Formula & Symmetry & Case & Method & Remark & Result \\
\hline
quartz (SiO$_2$) & P3$_2$21 & zirconium-copper pair (Zr$_{Si}$–Cu$_{i}$), charge +2, spin 1/2, about C1 symmetry, nucleus: Cu with 4 O at 1.88 to 2.28 Å, part of the defect and with the most spin & HSE06 & transition-metal guests' couplings missed their lab check; much of the isotropic part may be the PAW potential's error; the orbital term is left out, and may be large & isotropic ⁶³Cu hyperfine coupling a -12.8 MHz \\
Si DB with Si_2O backbonding near the SiO$_2$/Si(001) interface & - & 1.2 Å into the Si from interface 1, total charge 0, reaction: Si-Cl + H2O → Si-OH + HCl & HSE06 & one path at one site in one model; an end point may not be fully relaxed; not checked against measurements & forward barrier 1.29 eV; reverse barrier 0.12 eV; reaction energy (final less initial state) 1.17 eV \\